r2SCAN+rVV10 with HSE06 band edges run on hexagonal BeO (11-20) on an orthorhombic Ag₂SiO₃ (001) substrate finished: valence band step from Ag₂SiO₃ to BeO = -1.81 eV, conduction band step from Ag₂SiO₃ to BeO = 5.77 eV